Calculated properties

At the r²SCAN+rVV10 level, Na2Te2 (space group Pbam) shows a theoretical density of 4.43 g/cm3, an energy above the lowest-energy combination of other phases of 46 meV per atom and a cohesive energy of the solid of 2.62 eV/atom.
According to GGA-PBEsol, rhombohedral BaCN2 (space group R-3m) has a theoretical density of 3.70 g/cm3. When BaCN2 (orthorhombic, Pn21a or Pnma) is measured, the density is 3.11 g/cm³ (single crystal, X-ray density, X-ray diffraction).
At the r²SCAN+rVV10 level, Hf3HgN (space group Cmcm) shows a theoretical density of 14.48 g/cm3, an energy above the lowest-energy combination of other phases of -42 meV per atom, a cohesive energy of the solid of 6.10 eV/atom and a DOS at the Fermi level of 0.50 per eV per atom.
At the r²SCAN level, tetragonal TiMo (space group P4/nmm) shows a theoretical density of 7.35 g/cm3, a cohesive energy of the solid of 5.23 eV/atom and a DOS at the Fermi level of 0.795 per eV per atom.